Compound, Space group, Case, Theory, Remark, Result
tetragonal TaMgN2, "I4_1/amd, No. 141", -, r²SCAN+SOC, -, DOS within ~0.2 eV of E_F 0.200 states/eV per atom
rock-salt InP, Fm-3m, +0.5% biaxial strain in the (110) plane, vdW-DF-C09, -, DOS within ~0.2 eV of E_F 0.563 states/eV per atom; mean Fermi velocity ⟨v_F⟩ 7.341 10⁵ m/s; strain-induced change in total energy 0.520 meV per atom; mean in-plane stress (negative in compression) 0.759 GPa
Nb2AuC, P63/mmc, -, DFT (PBEsol), -, DOS within ~0.2 eV of E_F 0.514 states/eV per atom; modulus of rigidity (Hill average) 84.09 GPa; Hill Young's modulus E_H 223.0 GPa; elastic stiffness c11 332.4 GPa; elastic stiffness c12 135.0 GPa; elastic stiffness c13 162.6 GPa
tetragonal Cu2Ru4NbTa, "I4/mmm, No. 139", -, DFT (PBEsol), -, DOS within ~0.2 eV of E_F 0.997 states/eV per atom; modulus of rigidity (Hill average) 112.9 GPa; Hill Young's modulus E_H 296.4 GPa; elastic stiffness c11 417.0 GPa; elastic stiffness c12 135.0 GPa; elastic stiffness c13 232.9 GPa
tetragonal PdRuTi4, "P4/mmm, No. 123", "ε_biax = -3% in the (001) plane, all other strains zero", DFT (PBEsol), "doubtful: the average over energy may be far from the value at the Fermi level itself, and can even change the other way", DOS within ~0.2 eV of E_F 0.630 states/eV per atom
cubic Li, "Im-3m, No. 229", -1.2% axial strain in the [001] direction, HISS, -, DOS within ~0.2 eV of E_F 0.395 states/eV per atom; mean Fermi velocity ⟨v_F⟩ 10.37 10⁵ m/s; strain-induced change in total energy -0.146 meV per atom; longitudinal stress in uniaxial tension (+) or compression (−) 0.061 GPa
anti-CdI2-type Ti2O, P-3m1, -2% uniaxial strain along [1-100], GFN1-xTB (tight binding), -, DOS within ~0.2 eV of E_F 2.290 states/eV per atom; mean Fermi velocity ⟨v_F⟩ 0.786 10⁵ m/s; strain-induced change in total energy 2.835 meV per atom; longitudinal stress in uniaxial tension (+) or compression (−) -3.775 GPa
hexagonal Cu2TaW, "P-6m2, No. 187", -, rev-vdW-DF2, -, DOS within ~0.2 eV of E_F 0.698 states/eV per atom; mean Fermi velocity ⟨v_F⟩ 4.577 10⁵ m/s